Calculated properties

crystal  symmetry  system  method  remark  effective activation energy at 300 °C of diffusion by the Ca interstitial, formation plus migration [eV]
Al$_2$Ca  Fd$\bar{3}$m  0.2 at.% excess Al  PBEsol + dilute-defect thermodynamics  the same calculation in r2SCAN missed its lab check on diffusion in compounds; a lower path may exist  5.59